Computed values

According to r²SCAN, Y3IrC (Cmcm) has a shear modulus G of 20 GPa and a Young modulus of 57 GPa. According to HSE, K2Pb2O3 (I213) has a calculated lowest direct bandgap of 2.50 eV, a calculated E_gap with SO coupling of 1.82 eV, a theoretical density of 5.80 g/cm³ and an energy relative to competing phases of -54 meV atom⁻¹. Measurements on it find a density of 5.98 g/cm³ (cubic). According to r²SCAN, low-temperature monoclinic BaBiO3 (P21/c) has a net magnetic moment μ of 0.00 μ_B/atom. At the r²SCAN level, Be4ZrN4 (C2/c) shows a B0 of 199 GPa. At the r²SCANh level, In6Ga7BiP14 (R3) shows a net magnetic moment μ of 0.00 μ_B/atom. At the r²SCAN level, Ta2WRe4Al (I4/mmm) shows a mean atomic volume of 15.5 Å³/atom. According to r²SCAN+rVV10, the (001) surface of Cs2Cd2Te2S (C2/m) has an ionization energy of 3.84 eV. At the r²SCAN+rVV10 level, Hg3Te2Se (Imm2) shows a theoretical density of 7.91 g/cm³, an energy relative to competing phases of 14 meV atom⁻¹, an atomisation energy per atom of 1.83 eV/atom and an electronic DOS g(EF) of 0.01 per eV per atom. At the r²SCAN level, Ni2Pt (P4/mmm) (remark: the magnetic order is undecided) shows a maximum local magnetic moment of 0.90 Bohr magnetons, a Js of 0.58 T, a magnitude of the spin polarization at the Fermi level of 65 % and an E(lowest non-FM order) − E(FM) of 2 meV per magnetic atom. At the r²SCAN level, LaHf2Ir2 (I4/mmm) shows a mean formation energy of a set of vacancies of 2.89 eV. At the r²SCAN+rVV10 level, AcSBr (P21/c) shows a theoretical density of 5.83 g/cm³, an energy relative to competing phases of 4 meV atom⁻¹ and an atomisation energy per atom of 5.29 eV/atom. At the r²SCAN level, Ta2W17Ir (P4/nmm) shows a calculated band gap of 0.00 eV. According to r²SCAN, stannite Cu2CdGeS4 (face: (0 0 1)) has a (001) surface energy (lowest-energy termination) of 0.38 J/m2. At the r²SCAN+rVV10 level, HgSnAs2 (P-4m2) (face: (0 0 1)) shows a (001) surface energy (lowest-energy termination) of 0.30 J/m2 and a (001) work function for the energetically most favorable termination of 4.43 eV. According to DD-r²SCANH with spin-orbit coupling, CuAlSnS4 (I-4) has an offset of the lowest direct gap above the band gap computed with DD-r²SCANH of 0.00 eV. At the HSE level, Ba2Be2O3Te (R32) shows a heat of formation of -2.62 eV/atom.